| compound | system | theory | minimum Au–N(amine) Wiberg bond order | largest Au–N(amine) Wiberg bond index of the ligand |
|---|---|---|---|---|
| [Au(NH₂OH)₂]+ in aqueous media | linear, singlet, ligand bound by 2 amine N, protonated at O on N ×2; ligand, in any protonation state: hydroxylamine | ωB97M-V/SMD//B3LYP-D4 with no outer waters | 0.40 | 0.41 |